Task: estimate the TASK on r2SCAN geometries result for Si₃Ge:Pb (P-4m2, 4.17% of Si sites, [Pb] = 1.5×10²¹ cm⁻³) (long-range-ordered alloy, q = 0 dopant with periodic images, nearest neighbors 2 Si and 2 Ge, r2SCAN lattice of the undoped host, site point group mm2, no SOC) (remark: not checked against measurements; another form is close in energy, and other methods may prefer it).
Answer: energy of the conduction valley at 0.33 of the way from Γ to Z relative to the band edge (undoped host) 0.254 eV and change on doping in the energy of the conduction valley at 0.33 of the way from Γ to Z relative to the band edge -0.033 eV